Computed values

At the PET-OMAD-S (machine-learned potential) level, the (10-10) surface of Ta2NbC3 (P-3m1) (5.4 Å film) shows an E_surf of 3.65 J/m^2.

According to N12, the (11-20) surface of Mg2Zn3S4Te (R3m) (7.9 Å film) (remark: doubtful: it includes the strain energy of another functional's geometry) has an E_surf of 0.23 J/m^2.

At the MACE-MPA-0 (machine-learned potential) level, orthorhombic HfZrAs₂S₂(100) (Imm2) (5.3 Å thick film) shows an E_surf of 1.10 J/m^2.

At the DFT (PBEsol) level, tetragonal MnFe₂PdNi₂(110) (P4/mmm) (5.5 Å thick film) shows an E_surf of 2.27 J/m^2.